IrPdP [P4/nmm, #129], 193Ir Mössbauer spectrum by DFT-r2SCAN -> isomer shift at Ir nuclei with respect to a metallic Ir absorber -0.77 mm/s
Ba$_3$Ir$_4$Zn$_4$ [I-43m, #217], 193Ir Mössbauer spectrum by DFT-r2SCAN -> isomer shift at Ir nuclei with respect to a metallic Ir absorber 0.41 mm/s
IrPd7Pt4 [P-3m1], 193Ir Mössbauer spectrum by DFT-r2SCAN -> isomer shift at Ir nuclei with respect to a metallic Ir absorber 0.15 mm/s
IrB [P6$_3$/mmc, #194], 193Ir Mössbauer spectrum by DFT-r2SCAN -> isomer shift at Ir nuclei with respect to a metallic Ir absorber -0.79 mm/s
TiRhIr$_2$ [P4/mmm, #123], 193Ir Mössbauer spectrum by DFT-r2SCAN -> isomer shift at Ir nuclei with respect to a metallic Ir absorber 0.95 mm/s
Zr$_4$RhIr [I422, #97], 193Ir Mössbauer spectrum by DFT-r2SCAN -> isomer shift at Ir nuclei with respect to a metallic Ir absorber 2.53 mm/s
ScFeIr [Imma, #74], 193Ir Mössbauer spectrum by DFT-r2SCAN -> isomer shift at Ir nuclei with respect to a metallic Ir absorber 1.43 mm/s
HfZrCo$_2$Ir$_2$Zn$_2$ [P-4m2, #115], 193Ir Mössbauer spectrum by DFT-r2SCAN -> isomer shift at Ir nuclei with respect to a metallic Ir absorber 0.92 mm/s
MgIrTlH6 [P312], 193Ir Mössbauer spectrum by DFT-r2SCAN -> isomer shift at Ir nuclei with respect to a metallic Ir absorber 0.40 mm/s
EuIrAgH$_6$ [F-43m, #216], 193Ir Mössbauer spectrum by DFT-r2SCAN -> isomer shift at Ir nuclei with respect to a metallic Ir absorber 0.37 mm/s, Ir quadrupole splitting 0.00 mm/s
NbMnRuIr [F-43m, #216], 193Ir Mössbauer spectrum by DFT-r2SCAN -> isomer shift at Ir nuclei with respect to a metallic Ir absorber 0.88 mm/s, Ir quadrupole splitting 0.00 mm/s
IrSi$_4$P$_4$ [P1, #1], 193Ir Mössbauer spectrum by DFT-r2SCAN -> isomer shift at Ir nuclei with respect to a metallic Ir absorber 0.06 mm/s
CaIrGaAl [C2/m, #12], 193Ir Mössbauer spectrum by DFT-r2SCAN -> isomer shift at Ir nuclei with respect to a metallic Ir absorber 1.09 mm/s
RhIrZnSi [F-43m, #216], 193Ir Mössbauer spectrum by DFT-r2SCAN -> isomer shift at Ir nuclei with respect to a metallic Ir absorber -0.89 mm/s, Ir quadrupole splitting 0.00 mm/s
Co2RhIr [P4mm], 193Ir Mössbauer spectrum by DFT-r2SCAN -> isomer shift at Ir nuclei with respect to a metallic Ir absorber 0.46 mm/s
La$_3$IrAg [P-1, #2], 193Ir Mössbauer spectrum by DFT-r2SCAN -> isomer shift at Ir nuclei with respect to a metallic Ir absorber 3.03 mm/s
YMg2Ir [Cmcm], 193Ir Mössbauer spectrum by DFT-r2SCAN -> isomer shift at Ir nuclei with respect to a metallic Ir absorber 1.88 mm/s
RhIrIn$_2$ [Fm-3m, #225], 193Ir Mössbauer spectrum by DFT-r2SCAN -> isomer shift at Ir nuclei with respect to a metallic Ir absorber -1.45 mm/s, Ir quadrupole splitting 0.00 mm/s
Y$_3$Ir$_2$Pd [P4/mmm, #123], 193Ir Mössbauer spectrum by DFT-r2SCAN -> isomer shift at Ir nuclei with respect to a metallic Ir absorber 1.56 mm/s
La$_2$Mg$_4$RuIr [Amm2, #38], 193Ir Mössbauer spectrum by DFT-r2SCAN -> isomer shift at Ir nuclei with respect to a metallic Ir absorber 1.75 mm/s
Co$_6$RhIr [P-6m2, #187], 193Ir Mössbauer spectrum by DFT-r2SCAN -> isomer shift at Ir nuclei with respect to a metallic Ir absorber 0.79 mm/s
Mg$_3$Ir$_2$Si [Fd-3m, #227], 193Ir Mössbauer spectrum by DFT-r2SCAN -> isomer shift at Ir nuclei with respect to a metallic Ir absorber 0.30 mm/s
Sr$_2$IrCuN [P4/mmm, #123], 193Ir Mössbauer spectrum by DFT-r2SCAN -> isomer shift at Ir nuclei with respect to a metallic Ir absorber 1.59 mm/s
Rb$_2$GdIrO$_6$ [Fm-3m, #225], 193Ir Mössbauer spectrum by DFT-r2SCAN -> isomer shift at Ir nuclei with respect to a metallic Ir absorber 1.52 mm/s
Ba$_2$IrPtN [P4/mmm, #123], 193Ir Mössbauer spectrum by r2SCAN+rVV10 -> isomer shift at Ir nuclei with respect to a metallic Ir absorber 2.17 mm/s
KAg$_2$IrF$_8$ [P2/m, #10], 193Ir Mössbauer spectrum by DFT-r2SCAN -> isomer shift at Ir nuclei with respect to a metallic Ir absorber -1.48 mm/s
YIr$_2$In$_7$ [I4/mmm, #139], 193Ir Mössbauer spectrum by DFT-r2SCAN -> isomer shift at Ir nuclei with respect to a metallic Ir absorber -0.19 mm/s
Sc$_2$IrPdIn$_4$ [Amm2, #38], 193Ir Mössbauer spectrum by DFT-r2SCAN -> isomer shift at Ir nuclei with respect to a metallic Ir absorber 0.09 mm/s
YMg$_3$Ir [P2$_1$/m, #11], 193Ir Mössbauer spectrum by DFT-r2SCAN -> isomer shift at Ir nuclei with respect to a metallic Ir absorber 1.34 mm/s
Ca$_3$Ir$_2$Zn [R-3c, #167], 193Ir Mössbauer spectrum by DFT-r2SCAN -> isomer shift at Ir nuclei with respect to a metallic Ir absorber 1.99 mm/s
Hf$_3$Ir$_2$AuAl$_3$ [P-62m, #189], 193Ir Mössbauer spectrum by DFT-r2SCAN -> isomer shift at Ir nuclei with respect to a metallic Ir absorber 1.42 mm/s
Y$_3$IrPt$_2$In$_2$Sn [Amm2, #38], 193Ir Mössbauer spectrum by DFT-r2SCAN -> isomer shift at Ir nuclei with respect to a metallic Ir absorber 0.27 mm/s